Computed values

| formula | symmetry | system | theory | remark | result |
|---|---|---|---|---|---|
| sulvanite-type copper vanadium telluride | - | - | PBEsol+DMFT | - | largest long-lived d-shell local moment in the paramagnetic state 0.092 Bohr magnetons; largest equal-time local magnetic moment of any d shell 1.885 Bohr magnetons |
| Fe$_5$Si | P4/mmm, no. 123 | - | r²SCAN | - | DOS near E$_F$ (about ±0.4 eV) 0.725 states/eV per atom; spin polarisation in the vicinity of the Fermi level -44.82 %; maximum local spin moment 2.639 Bohr magnetons |
| rubidium hydrosulfide | R3m, no. 160 | K dopant on a Rb site, 1 out of 12 | HSE | doubtful: it includes the strain energy of another functional's geometry | ΔE$_{sub}$ 0.01 eV |
| CaPd$_2$Zn$_2$ | P4/mbm, no. 127 | In dopant on a Pd site, 1 out of 12 | r2SCAN+SOC | doubtful: it includes the strain energy of another functional's geometry | ΔE$_{sub}$ 1.48 eV |
| (10$\bar{1}$0) MgHfAs$_2$ surface | R$\bar{3}$m, no. 166 | slab thickness = 4.4 Å | TM | doubtful: it includes the strain energy of another functional's geometry | surface energy per unit area 1.11 J/m2 |
| ordered Ge$_{2.5}$Si$_{4.5}$C | Pm, no. 6 | neutral Si antisite on the Ge site (next to 2 Ge and 2 Si), 32-atom host supercell | SOGGA11 | - | computed E$_{LUMO}$ − E$_{HOMO}$ 0.000 eV |
| SrGe$_2$O$_5$ | C2/c, no. 15 | Rb dopant on a Sr site, 1 out of 4 | r²SCAN | - | total magnetic moment per cell 1 Bohr magnetons; maximum local spin moment 0.672 Bohr magnetons |
| TaW3S4Se4 | Pmm2 | - | revTPSS | - | DOS near E$_F$ (about ±0.4 eV) 0.283 states/eV per atom |
| (1 1 0) Pt$_2$Pd$_3$Cu surface | P4/mmm, no. 123 | slab thickness = 7.8 Å | HSE | - | computed energy band gap 0.00 eV |
| Ti3Sn | Pm-3m | Ga substituting for Sn, 1 in 8 | optPBE-vdW | - | DOS near E$_F$ (about ±0.4 eV) 1.500 states/eV per atom |
| β′-Mg$_9$Si$_5$ | - | Hf dopant on a Mg site (11-fold site), 1 out of 18 | r²SCAN | - | lattice constant a 7.155 Å; c lattice constant 12.23 Å; ⟨d$_{NN}$⟩ (dopant site, 11-fold coordination) 3.043 Å; per-atom volume change ΔV/V$_0$ -0.842 % |
| pyrite-type GeN$_2$ | Pa$\bar{3}$, no. 205 | Be dopant on a Ge site, 1 out of 16 | HSE | - | ΔE$_{sub}$ 1.44 eV |
| Y$_3$ScO$_6$ | R$\bar{3}$, no. 148 | Mn dopant on an Y site, 16.7% Mn doping | HSE | - | computed largest E$_g$ near the Fermi energy 3.263 eV; computed E$_{LUMO}$ − E$_{HOMO}$ 3.263 eV; total magnetic moment per cell 4 Bohr magnetons; maximum local spin moment 3.528 Bohr magnetons |
| InSbS | C2/m, no. 12 | ultrathin sheet, number of layers: 1 | r2SCAN+D3(BJ) | - | reciprocal of the direction-averaged inverse hole effective mass 1.052 m_0 |
| Li2MgZrSe4 | P2/m | - | PET-MAD-S 1.6 (machine-learned potential) | - | average volume per atom 20.6 Å³ per atom |
| SrCuZn$_2$Ga | Imm2, no. 44 | - | GGA-PBEsol | - | formation energy per atom -0.23 eV per atom |